First-principles data

r²SCAN run on ordered Ge₀.₇₅Si₀.₂₅O₂ [P2/m, no. 10], +1% biaxial strain parallel to (100) finished: distance from Si to its farthest first-shell neighbor = 1.826 Å, strain component in the direction normal to (100) = -1.031 %
GGA-PBE run on ordered TiNb₀.₅Ta₀.₅Si₂ [Pmmm, no. 47], -1.6% biaxial strain parallel to (010) finished: distance from Si to its farthest first-shell neighbor = 2.993 Å, strain component in the direction normal to (010) = 1.369 %
GGA-PBEsol run on NbSi₃C₂Ge₂ [P3m1, no. 156], pressure: 6 GPa (remark: doubtful: the result may have an error that comes from the set-up or the analysis) finished: distance from Si to its farthest first-shell neighbor = 2.565 Å
GGA-PBE run on Ge3Si5C4 [Pm], at 5 GPa finished: distance from Si to its farthest first-shell neighbor = 2.533 Å, dilatation ΔV/V = -3.975 %
GGA-PBE run on Ti2SiGe [P2/m], -3.6% uniaxial strain along [100] finished: distance from Si to its farthest first-shell neighbor = 2.893 Å, average Poisson strain = 0.889 %
GGA-PBEsol run on Pt4Ni2Ge2Si [Amm2], -2% biaxial strain in the (001) plane finished: distance from Si to its farthest first-shell neighbor = 2.570 Å, strain component in the direction normal to (001) = 2.300 %
GGA-PBEsol run on TiPtSi [Pnma, no. 62] finished: distance from Si to its farthest first-shell neighbor = 2.754 Å
r²SCAN run on ordered Sn₀.₂₅Si₀.₂₅Ge₀.₅ [Cm, no. 8], -1% biaxial strain parallel to (001) finished: distance from Si to its farthest first-shell neighbor = 2.440 Å, strain component in the direction normal to (001) = 0.606 %
r²SCAN run on SnSi₅ [P2₁/m, no. 11], -1% biaxial strain parallel to (001) finished: distance from Si to its farthest first-shell neighbor = 2.589 Å, strain component in the direction normal to (001) = 0.514 %
GGA-PBE run on ordered NiGe₀.₅Si₀.₅ [Pmn2₁, no. 31] finished: distance from Si to its farthest first-shell neighbor = 2.438 Å
r²SCAN run on MgSiAs₂O₈ [Amm2, no. 38], uniaxially strained by -1% along [010] finished: distance from Si to its farthest first-shell neighbor = 1.876 Å, average Poisson strain = 0.243 %
GGA-PBEsol run on SnSi2O6 [C222] finished: distance from Si to its farthest first-shell neighbor = 1.624 Å
GGA-PBE run on CoNi₃Si₈ [Pmmm, no. 47], -1% biaxial strain parallel to (001) finished: distance from Si to its farthest first-shell neighbor = 2.361 Å, strain component in the direction normal to (001) = 0.805 %
r²SCAN run on Na2ZnSiO4 [Pc], +2.4% biaxial strain in the (001) plane finished: distance from Si to its farthest first-shell neighbor = 1.648 Å, strain component in the direction normal to (001) = -2.751 %
GGA-PBEsol run on WTi₃Si₄ [Pmm2, no. 25], -1% biaxial strain parallel to (010) finished: distance from Si to its farthest first-shell neighbor = 2.942 Å, strain component in the direction normal to (010) = 0.692 %
GGA-PBE run on ordered CoGe₀.₅Si₀.₅ [P2₁, no. 4], uniaxially strained by +1% along [010] finished: distance from Si to its farthest first-shell neighbor = 2.849 Å, average Poisson strain = -0.301 %
PBE+D3(BJ) run on Hg₆Si₂O₇ [C2/m, no. 12], uniaxially strained by +0.8% along [100] finished: distance from Si to its farthest first-shell neighbor = 1.659 Å, average Poisson strain = -0.355 %
GGA-PBEsol run on SnSi₂ [Cm, no. 8], uniaxially strained by +2.4% along [100] finished: distance from Si to its farthest first-shell neighbor = 2.595 Å, average Poisson strain = -0.604 %
LDA run on ordered Si₀.₅Ge₀.₂₅Sn₀.₂₅ [Pmma, no. 51] finished: distance from Si to its farthest first-shell neighbor = 2.406 Å
GGA-PBE run on Ir₂PtNiSi₄ [Pm, no. 6], uniaxially strained by -1.2% along [100] finished: distance from Si to its farthest first-shell neighbor = 2.809 Å, average Poisson strain = 0.385 %
GGA-PBE run on ordered Ge₀.₂₅Si₀.₇₅O₂ [Cmmm, no. 65], uniaxially strained by -0.75% along [010] finished: distance from Si to its farthest first-shell neighbor = 1.854 Å, average Poisson strain = 0.064 %
r²SCAN run on Sn₃Si₄C₅Ge₂ [Cm, no. 8], pressure: 1.5 GPa finished: distance from Si to its farthest first-shell neighbor = 1.991 Å, dilatation ΔV/V = -1.352 %
GGA-PBEsol run on TiGeSi [C2/c], -0.8% biaxial strain in the (001) plane finished: distance from Si to its farthest first-shell neighbor = 2.804 Å, strain component in the direction normal to (001) = 0.244 %
GGA-PBEsol run on CoPtPd₂Si₄ [Pm, no. 6], uniaxially strained by +2% along [010] finished: distance from Si to its farthest first-shell neighbor = 2.655 Å, average Poisson strain = -0.803 %